Q: What does DFT-r2SCAN give for GaTiSi (Cmcm, #63)?
A: The mean atomic volume is 14.9 Å3/atom.

Q: What does r2SCAN+rVV10 give for padmaite (PdBiSe)?
A: The mean atomic volume is 22.6 Å3/atom.